Calculated properties

amorphous InGaZnO₄, O atom (neighbours Ga at 2.02 Å (which has 5 O), In at 2.06 Å (5 O), In at 2.12 Å (5 O), Zn at 2.40 Å (5 O); 2.55 Å from the defect) at an O vacancy holding two H (charge 0; as two H on metals; the missing O was bonded to 1 In, 1 Ga and 1 Zn; nearest metals Ga at 1.8 Å, Zn at 2.2 Å, In at 2.3 Å, Zn at 2.8 Å and Ga at 3.6 Å); LAK on r²SCAN geometries (remark: such values missed their lab check; a learned potential made the glass; includes a lasting rearrangement of the glass); quadrupole coupling C_Q of ¹⁷O: 3.84 MHz; field-gradient asymmetry η: 0.16
amorphous In-Zn oxide (In:Zn = 1:1), O atom (bonded to 4 In at 2.11 to 2.18 Å), defect-free, quenched sample 2; r²SCAN with semicore states (remark: such values missed their lab check; a learned potential made the glass; the sign means little, as η is near 1); quadrupole coupling C_Q of ¹⁷O: -1.39 MHz
amorphous multicomponent oxide with In, Ga and Zn cations in a mole ratio of 2:1:1, O atom (bonded to 4 In; 3.95 Å from the defect) at an O vacancy (charge +2; the missing O was bonded to 1 In, 1 Ga and 2 Zn; nearest metals Zn at 1.9 Å, Ga at 2.0 Å, In at 2.0 Å, Zn at 2.7 Å and Zn at 3.7 Å); r²SCAN (remark: such values missed their lab check; a learned potential made the glass; includes a lasting rearrangement of the glass); quadrupole coupling C_Q of ¹⁷O: 2.81 MHz; field-gradient asymmetry η: 0.73
amorphous In-Ga-O with In:Ga = 3:1, O atom (bonded to 2 In and 1 Ga at 1.85 to 2.17 Å), defect-free, melt-quenched sample 1; LAK on r²SCAN geometries (remark: such values missed their lab check; a learned potential made the glass); quadrupole coupling C_Q of ¹⁷O: 4.02 MHz
amorphous In-Zn-O with In:Zn = 1:2, O atom (bonded to 1 In and 3 Zn; 2.74 Å from the defect) at an O vacancy (charge +2; the missing O was bonded to 2 In and 2 Zn; nearest metals In at 2.2 Å, Zn at 2.3 Å, Zn at 2.4 Å, In at 2.6 Å and Zn at 3.4 Å); LAK on r²SCAN geometries (remark: such values missed their lab check; a learned potential made the glass; includes a lasting rearrangement of the glass); quadrupole coupling C_Q of ¹⁷O: -2.68 MHz
amorphous multicomponent oxide with In, Ga and Zn cations in a mole ratio of 3:1:1, O atom (bonded to 1 In, 1 Ga and 1 Zn; 3.38 Å from the defect) at an O vacancy (charge 0; the missing O was bonded to 1 In and 3 Zn; nearest metals In at 1.2 Å, Zn at 2.0 Å, Zn at 2.4 Å, Zn at 2.8 Å and Zn at 3.3 Å); HSE06 on r²SCAN geometries (remark: such values missed their lab check; a learned potential made the glass); quadrupole coupling C_Q of ¹⁷O: 4.62 MHz
amorphous In-Ga-Zn oxide (In:Ga:Zn = 5:1:6), O atom (bonded to 1 In and 3 Zn; 3.48 Å from the defect) at an O vacancy (charge +2; the missing O was bonded to 1 In and 3 Zn; nearest metals Zn at 1.8 Å, Zn at 2.4 Å, Zn at 2.5 Å, Zn at 2.9 Å and In at 3.2 Å); r²SCAN (remark: such values missed their lab check; a learned potential made the glass); quadrupole coupling C_Q of ¹⁷O: -3.19 MHz; field-gradient asymmetry η: 0.46
amorphous multicomponent oxide with In, Ga and Zn cations in a mole ratio of 2:2:1, O atom (bonded to 3 Ga at 1.84 to 2.07 Å), defect-free, melt-quenched sample 7; LAK on r²SCAN geometries (remark: such values missed their lab check; a learned potential made the glass); quadrupole coupling C_Q of ¹⁷O: 3.02 MHz
amorphous multicomponent oxide with In, Ga and Zn cations in a mole ratio of 4:2:3, O atom (bonded to 2 In and 1 Ga at 1.87 to 2.07 Å), defect-free, melt-quenched sample 6; HSE06 on r²SCAN geometries (remark: such values missed their lab check; a learned potential made the glass); quadrupole coupling C_Q of ¹⁷O: 6.17 MHz
amorphous Ga-Zn-O with Ga:Zn = 1:2, O atom (bonded to 1 Ga and 2 Zn; 2.77 Å from the defect) at interstitial H (charge -1; as H on metal; nearest metals Zn at 1.6 Å, Zn at 1.7 Å, Zn at 2.9 Å, Ga at 3.0 Å and Zn at 3.2 Å); LAK on r²SCAN geometries (remark: such values missed their lab check; a learned potential made the glass; usually not the lowest form at this charge); quadrupole coupling C_Q of ¹⁷O: -2.38 MHz
amorphous Ga₂O₃, O atom (bonded to 3 Ga; 3.31 Å from the defect) at interstitial H (charge +1; as a hydroxyl; nearest metals Ga at 2.3 Å, Ga at 2.4 Å, Ga at 2.5 Å, Ga at 2.7 Å and Ga at 3.1 Å); HSE06 on r²SCAN geometries (remark: such values missed their lab check; a learned potential made the glass); quadrupole coupling C_Q of ¹⁷O: 5.80 MHz
amorphous In₂O₃, O atom (bonded to 4 In; 2.63 Å from the defect) at interstitial H (charge -1; as a hydroxyl; nearest metals In at 2.6 Å, In at 2.7 Å, In at 2.8 Å, In at 2.9 Å and In at 3.0 Å); LAK on r²SCAN geometries (remark: such values missed their lab check; a learned potential made the glass; metals trap two of the electrons, and in HSE06 such forms are almost never as stable as charge +1; includes a lasting rearrangement of the glass); quadrupole coupling C_Q of ¹⁷O: -2.34 MHz
amorphous multicomponent oxide with In, Ga and Zn cations in a mole ratio of 1:3:2, O atom (bonded to 2 In and 1 Ga; 2.86 Å from the defect) at interstitial H (charge +1; as a hydroxyl; nearest metals Ga at 2.5 Å, Zn at 2.7 Å, In at 2.8 Å, Ga at 3.4 Å and Ga at 3.4 Å); HSE06 on r²SCAN geometries (remark: such values missed their lab check; a learned potential made the glass); quadrupole coupling C_Q of ¹⁷O: 5.96 MHz
amorphous Ga-Zn-O with Ga:Zn = 1:1, O atom (bonded to 3 Ga; 3.14 Å from the defect) at an O vacancy (charge +2; the missing O was bonded to 2 Ga and 1 Zn; nearest metals Zn at 2.7 Å, Ga at 2.7 Å, Ga at 3.1 Å, Zn at 3.7 Å and Ga at 3.8 Å); HSE06 on r²SCAN geometries (remark: such values missed their lab check; a learned potential made the glass); quadrupole coupling C_Q of ¹⁷O: 3.96 MHz
amorphous multicomponent oxide with In, Ga and Zn cations in a mole ratio of 3:2:1, O atom (bonded to 3 In and 1 Zn; 2.74 Å from the defect) at interstitial H (charge -1; as a hydroxyl; nearest metals Ga at 2.4 Å, Zn at 2.6 Å, In at 2.7 Å, Ga at 2.8 Å and In at 2.9 Å); LAK on r²SCAN geometries (remark: such values missed their lab check; a learned potential made the glass; it may ionize in a larger cell; metals trap two of the electrons, and in HSE06 such forms are almost never as stable as charge +1); quadrupole coupling C_Q of ¹⁷O: 1.27 MHz
amorphous In-Zn-O with In:Zn = 1:3, O atom (bonded to 3 In and 1 Zn at 1.93 to 2.33 Å), defect-free, melt-quenched sample 3; r²SCAN with semicore states (remark: such values missed their lab check; a learned potential made the glass; the sign means little, as η is near 1); quadrupole coupling C_Q of ¹⁷O: 3.41 MHz
amorphous In-Zn-O with In:Zn = 2:1, O atom (bonded to 3 In and 1 Zn at 2.01 to 2.23 Å), defect-free, melt-quenched sample 1; r²SCAN (remark: such values missed their lab check; a learned potential made the glass); quadrupole coupling C_Q of ¹⁷O: -2.91 MHz; field-gradient asymmetry η: 0.44
amorphous multicomponent oxide with In, Ga and Zn cations in a mole ratio of 4:1:1, O atom (bonded to 3 In and 1 Ga; 3.85 Å from the defect) at interstitial H (charge -1; as H on metal; nearest metals In at 1.7 Å, In at 2.1 Å, In at 3.1 Å, Ga at 3.2 Å and Ga at 3.4 Å); HSE06 on r²SCAN geometries (remark: such values missed their lab check; a learned potential made the glass; usually not the lowest form at this charge); quadrupole coupling C_Q of ¹⁷O: 2.67 MHz
amorphous In-Ga-Zn oxide (In:Ga:Zn = 1:2:1), O atom (bonded to 1 In and 2 Ga; 2.84 Å from the defect) at an O vacancy holding one H (charge -1; as H on metal; the missing O was bonded to 1 In, 2 Ga and 1 Zn; nearest metals Ga at 1.8 Å, In at 2.0 Å, In at 2.2 Å, Zn at 2.5 Å and In at 3.2 Å); r²SCAN (remark: such values missed their lab check; a learned potential made the glass; the structure isn't a minimum in HSE06; metals trap two of the electrons, and in HSE06 such forms are almost never as stable as charge +1); quadrupole coupling C_Q of ¹⁷O: 4.94 MHz; field-gradient asymmetry η: 0.74
amorphous multicomponent oxide with In, Ga and Zn cations in a mole ratio of 10:1:1, O atom (bonded to 3 In; 1.75 Å from the defect) at an O vacancy (charge +2; the missing O was bonded to 3 In; nearest metals In at 1.7 Å, In at 2.3 Å, In at 2.4 Å, In at 3.1 Å and In at 3.3 Å); LAK on r²SCAN geometries (remark: such values missed their lab check; a learned potential made the glass; includes a lasting rearrangement of the glass); quadrupole coupling C_Q of ¹⁷O: 4.61 MHz
amorphous multicomponent oxide with In, Ga and Zn cations in a mole ratio of 1:1:2, O atom (of a hydroxyl; neighbours Zn at 1.99 Å (which has 4 O), Zn at 2.19 Å (5 O), In at 2.28 Å (6 O); H at 0.969 Å; 0.97 Å from the defect) at interstitial H (charge -1; as a hydroxyl; nearest metals Zn at 2.4 Å, Zn at 2.5 Å, In at 2.7 Å, Zn at 2.8 Å and Zn at 3.3 Å); LAK on r²SCAN geometries (remark: such values missed their lab check; a learned potential made the glass; metals trap two of the electrons, and in HSE06 such forms are almost never as stable as charge +1; includes a lasting rearrangement of the glass); quadrupole coupling C_Q of ¹⁷O: -6.74 MHz; field-gradient asymmetry η: 0.62
amorphous multicomponent oxide with In, Ga and Zn cations in a mole ratio of 5:1:3, O atom (bonded to 3 In; 3.87 Å from the defect) at an O vacancy holding two H (charge 0; as two H on metals; the missing O was bonded to 3 In and 1 Zn; nearest metals In at 2.0 Å, In at 2.5 Å, Zn at 2.5 Å, In at 2.7 Å and In at 2.8 Å); r²SCAN (remark: such values missed their lab check; a learned potential made the glass; includes a lasting rearrangement of the glass); quadrupole coupling C_Q of ¹⁷O: 3.93 MHz; field-gradient asymmetry η: 0.76
amorphous Ga-Zn oxide (Ga:Zn = 1:5), O atom (bonded to 2 Ga and 1 Zn; 3.72 Å from the defect) at an O vacancy (charge +2; the missing O was bonded to 4 Zn; nearest metals Zn at 2.3 Å, Zn at 2.7 Å, Zn at 2.8 Å, Zn at 3.4 Å and Zn at 3.7 Å); LAK on r²SCAN geometries (remark: such values missed their lab check; a learned potential made the glass); quadrupole coupling C_Q of ¹⁷O: 4.82 MHz
amorphous multicomponent oxide with In, Ga and Zn cations in a mole ratio of 2:1:2, O atom (bonded to 3 In and 1 Zn at 2.05 to 2.28 Å), defect-free, melt-quenched sample 1; r²SCAN with semicore states (remark: such values missed their lab check; a learned potential made the glass); quadrupole coupling C_Q of ¹⁷O: 2.05 MHz